Computed values

We ran vdW-DF-cx on Mg2P2Se6 in R-3, #148 and found that its ΔH_f is -0.60 eV atom⁻¹. When the H interstitial (H_i) in SnSr2O4 in Cmce, #64 is calculated with derived from HSE06, and from the study of a defect (r2SCAN, against HSE06's band edges), the H⁺ formation energy at the hydrogen donor level is 1.83 eV.